DFT results

| Crystal | Space group | System | Method | Remark | Result |
|---|---|---|---|---|---|
| a 6-atom Ir cluster on Mo(110) | - | lowest form found, unreacted with the surface | DFT-PBEsol | the same calculation in r2SCAN+rVV10 missed its lab check | average adatom–adatom binding energy per atom of the cluster, isolated-adatom reference (positive = attractive) 0.30 eV; binding energy of one atom to the rest of the adsorbed cluster, relative to an isolated adatom (positive if bound) 0.37 eV; per-atom energy with the bulk metal as zero -0.06 eV; per-atom atomisation energy of the adsorbed cluster into gas-phase atoms, leaving the clean slab 8.43 eV; reaction energy for dissociation into adsorbed fragments of 4 and 2 atoms 0.72 eV; reaction energy for dissociation into adsorbed fragments of 3 and 3 atoms 0.77 eV |
| bare monoclinic HfO$_{2}$(001) substrate | - | ordered monolayer of the carboxylic acid C19H38O2 (R-COOH → RCOO* + H*, R = octadecyl, H* on a surface anion), coverage 2.53 molecules nm⁻², 2 per surface cell | BEEF-vdW on rev-vdW-DF2 geometries | this kind of calculation missed its lab check; such changes were mostly too negative; includes a rearrangement of the surface | ΔΦ (vacuum level shift, no band bending) -1.50 eV |
| bare W(110) surface | - | reaction Hf(NMe2)4 → C8H23HfN4* + H* (by C-H scission; Hf(NMe2)4 = tetrakis(dimethylamido)hafnium) at a full inhibitor layer of trimethoxy(phenyl)silane (bound by SiPh(OMe)3 → SiC9H13O3* + ½ H2; 1.3 per nm²), less one molecule per cell,, 1.48 nm² supercell | r2SCAN+rVV10 | not checked against measurements | E$_{TS}$ relative to the separated reactants -2.53 eV; transition-state energy relative to the adsorbed state 0.32 eV; increase in TS energy caused by the inhibitor, relative to the uninhibited surface, each at its best site 1.08 eV; ΔE$_{r}$ for forming the adsorbed products from the non-interacting reactants -4.08 eV |
| gas-phase ion-pair formation e⁻ + GeMe2(NMe2) → GeMe(NMe2)⁺ + CH3⁻ + e⁻ | - | - | ωB97M-V//ωB97X-D3(BJ) | not checked against measurements | 0 K thermochemical limit for the reaction 9.24 eV |
| the reaction CNH* → CN* + H* on Co(0001) | - | - | harmonic transition-state theory on optB88-vdW//rev-vdW-DF2 | the same calculation in rev-vdW-DF2 missed its lab check on barriers | log10 of the forward rate coefficient in s⁻¹ at 200 °C 5.4; log10 of the forward rate coefficient in s⁻¹ at 300 °C 6.7; log10 of the forward rate coefficient in s⁻¹ at 400 °C 7.6; common logarithm of the rate constant of the back reaction in s⁻¹ per site, at 300 °C and unit coverages 3.8 |
| MoSi2 | I4/mmm | free-standing 0.91 nm thick (110) film, 4 atomic layers, 300 K, current along [1-10] | PBEsol on rescaled r2SCAN geometries | not checked against measurements | ballistic conductance per unit width 5.91 G₀/nm; G$_{ballistic}$/A 0.507 ×10¹⁵ S/m²; bulk-normalized ballistic conductance per area 4.17; conductivity relative to bulk at the same constant relaxation time 3.43 |
| surface-hydroxylated α-Al$_{2}$O$_{3}$(0001) with bridge-bonded OH at an areal density of 15.3 nm⁻² | - | band of the bend of OH bonded to two Al (the 3rd highest in wavenumber of 4 such; 2 modes per cell) at the reacting site after the step O-H* + Hf(MeCp)2Me(OMe) → O-Hf(MeCp)2(OMe)* + CH4, cell area 1.4 nm² | r2SCAN+rVV10 | such values missed their lab check in r2SCAN+rVV10; the product may have lower forms; less sure, as it couples to atoms that were held | intensity-weighted mean harmonic frequency 681 cm^-1 |
| bare, unpassivated (110) RuAl | - | surface Ru atom (bonded to H, 6 Al and 4 Ru, and to S of the adsorbate; 0.2 Å above the adsorbate-free surface's top heavy atom) beside reacted EtSH (split into C2H5S (on Ru) and H (on Ru)), adsorbed at an areal density of 1.00/nm² | PBEsol ΔSCF on r2SCAN+rVV10 geometries | its lab check passed, but had no case like this; other products may be lower | Ru 3d5/2 binding energy shift relative to the substrate peak 0.40 eV |
| RuCp2 adsorbed on Ru(0001) precovered with 7.5 H per nm² | - | 1.59 nm² cell | rev-vdW-DF2 | - | d(C_ads–Ru_surf), shortest 2.38 Å; longest Ru–C bond in the adsorbed species 2.21 Å; r$_{max}$(C–C), adsorbate-internal bonds 1.46 Å |
| Ni$_{2}$LuSi$_{2}$ | I4/mmm, #139 | r2SCAN lattice parameters and atomic positions | LAK + Boltzmann transport with a constant mean free path | the same calculation in r2SCAN missed its lab check | ordinary low-field Hall coefficient R$_{H}$ for B ∥ a at 295 K (negative for electrons) 0.370 ×10⁻¹⁰ m³/C; ordinary Hall coefficient R$_{0}$ in the low-field limit (T = 295 K, H ∥ c, negative for electrons) -0.810 ×10⁻¹⁰ m³/C; direction-averaged initial slope dρ_H/dB of the ordinary Hall resistivity at 295 K (negative if electron-like) -0.023 ×10⁻¹⁰ m³/C |
| isolated neutral Sn–Xe diatomic system | - | energies in the center-of-mass system, collision at zero impact parameter, lowest state found | scalar-relativistic ωB97M-V | not checked against measurements | distance of closest approach at 1 eV 2.556 Å; distance of closest approach at 3 eV 2.286 Å; distance of closest approach at 10 eV 1.954 Å; distance of closest approach at 30 eV 1.635 Å; distance of closest approach at 100 eV 1.290 Å; distance of closest approach at 300 eV 1.014 Å |
| aqueous conversion of [In(C6H15NO3)(H2O)3]³⁺ (capped octahedral, singlet, ligand bound by 3 alcohol OH and 1 amine N, protonated at coordinated alcohol O ×3) to [In(C6H15NO3)(H2O)5]³⁺ (octahedral, singlet, ligand bound by 1 alcohol O, protonated at alcohol O ×2 and amine N) | - | balanced by liquid water; ligand, in any protonation state: triethanolamine | ωB97M-V/SMD//B3LYP-D4 with no outer waters | not checked against measurements | standard ΔG at 25 °C 23.5 kJ mol⁻¹ |